Calculated properties

We ran r²SCAN ΔSCF on r²SCAN+rVV10 geometries on a surface W atom (bonded to 10 W, and to C of the adsorbate; level with the adsorbate-free surface's top heavy atom) beside intact adsorbed CO2 on bare (110)-oriented tungsten surface (coverage 0.88 per nm²) (remark: its lab check passed, but had no case like this; at best metastable, as a reacted form is lower) and found that its core-level W 4f7/2 binding energy (from the Fermi level, calibrated to one measured line) is 31.04 eV, its core-level W 4f7/2 binding-energy shift (relative to the substrate's own line) is -0.35 eV, its initial-state part of the W 4f7/2 shift (relative to the substrate's own line) is -0.23 eV and its final-state (screening) part of the W 4f7/2 shift (relative to the substrate's own line) is -0.12 eV.